Simulation summary

Formula & System & Functional & Remark & Irreversible energy change: relaxed slab with the Ar and all ejecta at rest, over the untouched slab and the free projectile [eV] \\
\hline
(2×1)-reconstructed silicon (100) surface with one bromine atom bonded to each dimer atom & one impact of a neutral 25 eV Ar atom, 0° incidence, targeted 0.1 Å from the center of the widest gap between the uppermost atoms, passing 1.90 Å from Si at −1.2 Å and 0.15 Å from Si at −2.5 Å relative to the top, 0 K slab & PBEsol on r²SCAN geometries & not checked against measurements; the slab is thin for this impact; not converged with the k-mesh; one trajectory, not a mean & 9.89 \\